Calculated properties

DFT (PBE) predicts that Sn2Ge3SiN8 (Pm, #6) has a mean nearest-neighbour (NN) distance of tin for a coordination number of 4 of 2.024 Å. DFT (r2SCAN) gives Sn2GeSi3N8 (Pm, #6) a mean nearest-neighbour (NN) distance of tin for a coordination number of 4 of 1.999 Å and a mean nearest-neighbour (NN) distance of germanium for a coordination number of 4 of 1.846 Å. DFT (r2SCAN) predicts that Si5C3Sn2 (Cm) has a mean nearest-neighbour (NN) distance of tin for a coordination number of 4 of 2.679 Å. DFT (PBEsol) gives Li4Cd2SnGeS8 (Pm) a mean nearest-neighbour (NN) distance of tin for a coordination number of 4 of 2.400 Å and a mean nearest-neighbour (NN) distance of germanium for a coordination number of 4 of 2.230 Å. DFT (r2SCAN) predicts that TiSnSiO6 (P1, #1) has a mean nearest-neighbour (NN) distance of tin for a coordination number of 4 of 1.965 Å. DFT (r2SCAN) predicts that SnSi3 (C2/m, #12) has a mean nearest-neighbour (NN) distance of tin for a coordination number of 4 of 2.620 Å. DFT (PBE) gives Zn2SnSiN4 (Pc, #7) a mean nearest-neighbour (NN) distance of tin for a coordination number of 4 of 2.052 Å. DFT (PBE) gives Ti2SnO6 (C222) a mean nearest-neighbour (NN) distance of tin for a coordination number of 4 of 1.953 Å. DFT (PBEsol) predicts that SnGeC2 (Cm) has a mean nearest-neighbour (NN) distance of tin for a coordination number of 4 of 2.169 Å and a mean nearest-neighbour (NN) distance of germanium for a coordination number of 4 of 1.990 Å. DFT (PBEsol) gives Sn5PbC2Ge4 (C2) a mean nearest-neighbour (NN) distance of tin for a coordination number of 4 of 2.508 Å and a mean nearest-neighbour (NN) distance of lead for a coordination number of 4 of 2.567 Å. DFT (PBEsol) gives Si4SnGe3 (P21/m, #11) a mean nearest-neighbour (NN) distance of tin for a coordination number of 4 of 2.567 Å and a mean nearest-neighbour (NN) distance of germanium for a coordination number of 4 of 2.434 Å. DFT (PBE) predicts that Ba2SnPbTi4O12 (Amm2, #38) has a mean nearest-neighbour (NN) distance of tin for a coordination number of 4 of 2.282 Å.